First-principles data

- TiAl3-type InPd3: PBEsol DOS within ~0.2 eV of EF 0.442 states/eV per atom, mean carrier speed at the Fermi energy 5.914 10⁵ m/s
- monoclinic ZnN6 (No. 5), under biaxial strain of -3% in the (001) plane, other dimensions fixed: optPBE-vdW computed VBM–CBM gap 3.57 eV
- SnO (Pmn21), +5.4% shear strain between [001] and [010]: HSEsol computed minimum direct band gap 2.683 eV; vs expt.: unstrained SnO (P4/nmm): smallest direct gap = 2.5 eV
- rhombohedral In8NAs4Sb3 (No. 160): PBEsol DOS within ~0.4 eV of EF 0.110 states/eV per atom
- tetragonal BiAg8Ca2Sb (No. 115): MACE-MPA-0 (machine-learned potential) (remark: without LO-TO splitting) maximum zone-center phonon frequency (no LO-TO splitting) 171 cm⁻¹
- thortveitite-type manganese pyrovanadate, ε_biax = -2.4% in the (001) plane: PET-OMat-S (machine-learned potential) (remark: without LO-TO splitting) maximum zone-center phonon frequency (no LO-TO splitting) 856 cm⁻¹
- PtRh4 (I4/m): BLYP volume per atom 15.2 Å³/atom
- orthorhombic ordered MgS0.25Se0.5Te0.25 (No. 25), at 2 GPa: LDA volume per atom 25.5 Å³/atom
- tetragonal Y2SiCrO8 (No. 82), at 4 GPa: PBEsol median optical excitation energy 4.917 eV
- monoclinic AgLa4S7 (No. 12), ε_biax = +1.2% in the (010) plane: PET-OMat-S (machine-learned potential) total energy per atom referenced to zero strain 2.031 meV/atom, mean in-plane stress σ∥ (positive = tensile) 1.051 GPa
- hexagonal Pb3Si3N8 (No. 174), ε_biax = +1.6% in the (0001) plane: r2SCAN volume per atom 14.2 Å³/atom
- CoAlGe (I-4m2): PBEsol volume per atom 14.3 Å³/atom